Calculated properties

According to DFT-PBEsol, the (110) surface of Ag7Al3 (Pmm2) (7.1 Å film) (remark: doubtful) has a density of states N(E) averaged over approximately EF ± 0.2 eV of 0.428 states/eV per atom.
According to DFT-r2SCAN, Pt7Ni4(100) surface (P-1) (d_slab = 9.1 Å) (remark: doubtful) has a surface energy σ of 1.9 J m⁻².
At the DFT-r2SCAN level, Sr2Pb4Te3Se3 (C2/m) shows a hole conductivity effective mass (directional harmonic mean) of 0.246 m_e and a formation energy referenced to the P-3m1 phases of SrPb2Te3 and SrPb2Se3 of 22.66 meV/atom.
At the DFT-r2SCAN level, RuIn3(100) surface (Pnma) (d_slab = 10.9 Å) shows a surface energy σ of 1.2 J m⁻².
At the DFT-r2SCAN level, the (11-20) surface of NaGeP (P63mc) (3.6 Å film) shows an ionisation energy of 3.7 eV.
At the DFT-PBEsol level, In2Al3P3As2 (Cm) shows a formation energy per atom of -0.4 eV/atom.
According to HSE06+D3(BJ), substitutional tin on the indium site (site 4 of 4) in In4Se3S (Pmm2) (1 in every 16 substituted) (remark: doubtful: a missing or small moment may come from starting with too little spin, or none) has a total magnetic moment per cell of 0.000 Bohr magnetons and a maximum local spin moment of 0.000 Bohr magnetons.
According to DFT-r2SCAN, Mg3Y4Ag (P4/mmm) has an average volume per atom of 27 Å³/atom.
According to r²SCAN+SOC, RhCu5(010) surface (C2/m) (d_slab = 3.6 Å) (remark: doubtful: it includes the strain energy of another functional's geometry) has a surface energy σ of 1.9 J m⁻².
At the mBEEF level, the (010) surface of AuAsTe (Cm) (8.0 Å film) shows a work function of 4.8 eV.
According to r²SCAN+rVV10, YRhZn(10-10) surface (P-62m) (d_slab = 12.2 Å) has a surface energy σ of 1.7 J m⁻².
At the SOGGA11 level, Sr7CaRu4Ga4 (R3m) (remark: doubtful: it includes the strain energy of another functional's geometry) shows a formation energy per atom of -0.2 eV/atom.
At the DFT-r2SCAN level, GaAlGe(110) surface (F-43m) (d_slab = 8.8 Å) shows a surface energy σ of 0.7 J m⁻².
According to TPSS, Si substituting for W (12-fold site) in W (Pm-3n) (1 in 32) has a density of states N(E) averaged over approximately EF ± 0.4 eV of 0.489 states/eV per atom.
At the SOGGA level, substitutional manganese on the vanadium site in Ta2VFe3 (R-3m) (1 in every 4 substituted) (remark: doubtful: it includes the strain energy of another functional's geometry) shows a substitution energy E_sub of 0.3 eV.
At the HSE12s level, the (11-20) surface of SrGeTeO6 (P312) (5.1 Å film) shows a computed Eg of 4.2 eV.